First-principles data

Calculations on La4AgZn2Al (space group R-3m) with DFT-r2SCAN yield a density of states within about 0.4 eV of the Fermi level of 0.893 states/eV per atom. Calculations on SrPdInGa3 (space group Cmcm) with DFT-PBEsol yield a density of states within about 0.4 eV of the Fermi level of 0.360 states/eV per atom, a shear modulus (Hill average) of 32.89 GPa, a Young's modulus (Hill average) of 83.93 GPa, a highest zone-centre vibration of the computed cell of 218.6 cm⁻¹, a Poisson's ratio (Hill average) of 0.276 and a longitudinal speed of sound in a polycrystal of 3.887 km/s. With DFT-PBEsol, we obtain for the Ti2WMoC4(11-20) surface (space group No. 160) (d_slab = 4.6 Å) a calculated band gap of 0.0 eV. With DFT-PBEsol, we obtain for the ordered Si0.5Ge0.25Sn0.25(010) surface (space group No. 42) (H-capped slab of thickness 4.8 Å) a surface energy relative to the bulk and H2 molecules of 0.286 J/m².